Computed values

Q: What does HSE06 hybrid DFT give for N6Ta3Y (P2_1/m)?
A: The computed band gap is 1.0 eV.

Q: What does derived from AMSET without the carriers' screening of phonons (r2SCAN's bands fitted to HSE06's, with spin-orbit coupling), and from the phonons' Boltzmann equation (r2SCAN+rVV10) give for Be4Te3Se (P-4m2)?
A: The peak figure of merit with electrons at 900 K for the lattice scaled from 300 K is 0.166.

Q: What does r2SCAN+rVV10 give for thallium indium disulfide-III?
A: The formation energy is -0.7 eV per atom.

Task: estimate the HSE06+D3 result for Sb4Se3 (Pnma).
Answer: formation energy -0.1 eV per atom

Task: estimate the r2SCAN meta-GGA result for Fe5Ni7 (P4/mmm).
Answer: density 8.65 g/cm³, energy above competing phases 30 meV/atom, cohesive energy 4.74 eV/atom and states at Fermi level 0.80 per eV per atom

Q: What does r2SCAN meta-GGA give for CoIr2 (Immm)?
A: The density is 18.64 g/cm³, the energy above competing phases is 47 meV/atom, the cohesive energy is 6.28 eV/atom and the states at Fermi level is 1.11 per eV per atom.

Q: What does r2SCAN meta-GGA give for calcium pyroniobate (Ca2Nb2O7) (C2/m)?
A: The static dielectric constant is 11.
As measured, Ca2Nb2O7 (monoclinic, P21) has a static permittivity of 45 (constant strain, 11 component).

Q: What does time-dependent r2SCAN give for Mo4O3Zr9 (P6_3/mmc)?
A: The main peak of electron energy loss by TDDFT is 19.8 eV.

Q: What does r2SCAN's bands fitted to HSE06's (with spin-orbit coupling) give for Bi2O2Pb2S3 (C2/m)?
A: The band gap of the bands used, in HSE06 with spin-orbit coupling is 1.31 eV.

Q: What does optB86b-vdW give for As2CuY (P4/nmm)?
A: The magnetic moment is 0.0 μB per atom.

Q: What does r2SCAN meta-GGA give for Co2Tb3Zn3 (Cmcm)?
A: The volume is 19 Å³ per atom.

Q: What does r2SCAN meta-GGA give for Sc2SiTe (P63/mmc)?
A: The volume is 23 Å³ per atom.

Task: estimate the Boltzmann equation in r2SCAN+rVV10 result for Al2MgTe4 (I-4).
Answer: share of the lattice thermal conductivity that is tunnelling between modes at 300 K by the Boltzmann equation in r2SCAN 0.82 %, ratio of the best direction's lattice thermal conductivity to the worst's at 300 K by the Boltzmann equation in r2SCAN 1.31, lattice thermal conductivity in its worst direction at 300 K by the Boltzmann equation in r2SCAN 4.62 W/(m K), mean width of the phonons, as a share of their frequency, at 300 K by the Boltzmann equation in r2SCAN 0.71 % and mean lattice thermal conductivity at 300 K by the Boltzmann equation in r2SCAN 5.09 W/(m K)

Q: What does r2SCAN meta-GGA give for CrHfSi (Pnma)?
A: The largest atomic moment is 2.52 μB, the magnetisation is 0.00 T, the size of the spin polarisation at Fermi level is 0.00 % and the lead of parallel spins over the best other order is -218 meV per magnetic atom.

Q: What does an optimally tuned hybrid give for magnesium aluminate spinel (Fd-3m)?
A: The computed band gap is 9.0 eV.

Task: estimate the r2SCAN, from the optical spectrum result for Al3Zr5 (I4/mcm).
Answer: plasma energy of the free electrons 2.36 eV

Task: estimate the r2SCAN+rVV10 result for AgAs2Ga3Se2 (P-4m2).
Answer: formation energy -0.5 eV per atom

Task: estimate the Meep, on r2SCAN with the gap of HSE06 result for Zn2Ge3O8 (P4332).
Answer: wire-grid extinction ratio at 193 nm 6.5 dB and wire-grid transmittance at 193 nm 66 %

Q: What does r2SCAN meta-GGA give for GeRhZr (Pnma)?
A: The spin polarisation of the current, negative for the minority spin is 0.00 %, the lowest plasma frequency of any direction is 2.54 eV, the highest plasma frequency of any direction is 3.29 eV, the resistivity times mean free path is 17.9 10⁻¹⁶ Ω m², the resistivity times mean free path, along the best axis is 15.3 10⁻¹⁶ Ω m² and the resistivity times mean free path, along the worst axis is 24.5 10⁻¹⁶ Ω m².

Task: estimate the r2SCAN+U, from the elastic constants result for F2FeO4PSr (P2_1/c).
Answer: longitudinal sound speed of a polycrystal 6.01 km/s, shear sound speed of a polycrystal 3.21 km/s and Debye temperature from the elastic constants 460 K

Task: estimate the r2SCAN meta-GGA result for GaGeO2 (R3m).
Answer: density 5.92 g/cm³, energy above competing phases 182 meV/atom, cohesive energy 4.56 eV/atom and states at Fermi level 0.10 per eV per atom

Q: What does r2SCAN meta-GGA give for PtRhSr6 (P-31c)?
A: The plasma energy in r2SCAN is 1.99 eV, the resistivity at 300 K of a square wire 8 nm wide in r2SCAN is 65.5 μΩ cm, the phonon-limited resistivity at 77 K by Ziman's formula in r2SCAN is 8.58 μΩ cm, the Drude lifetime of the electrons at 300 K is 32.2 fs, the rise of the phonon-limited resistivity with temperature at 300 K in r2SCAN is 0.340 % per K and the ratio of the highest to the lowest resistivity by direction in r2SCAN is 1.36.

Task: estimate the HSE06 hybrid DFT result for Mg2CdS3 (Fdd2).
Answer: computed least direct gap 3.57 eV and computed band gap with spin-orbit coupling 3.55 eV

Q: What does an optimally tuned hybrid (PBE-based, with a spin-orbit correction) give for Ba2O6TeZn (Fm-3m)?
A: The computed excess of the least direct gap over the band gap, by the optimally tuned hybrid is 0.00 eV.